(100)-oriented β-ZrF4 surface, ligand transfer F* + AlCl2(CH3) → Cl* + AlFCl(CH3), which hands Cl to a top Zr atom (originally bonded to 6 F), periodic surface cell, 1.54 nm² in area by r2SCAN+rVV10 → product-state length of the new Cl-Zr bond 2.32 Å
fluorinated monoclinic ZrO2(-111), with 18.0 F per nm², ligand transfer F* + AlCl(CH3)2 → Cl* + AlF(CH3)2, which hands Cl to a top Zr atom (originally bonded to 5 F and 3 O), 1.33 nm² cell by r2SCAN+rVV10 (remark: other bonds change too; the product has a lower form; the starting site has a lower form; the surface is metastable, as it has a lower form) → product-state length of the new Cl-Zr bond 2.60 Å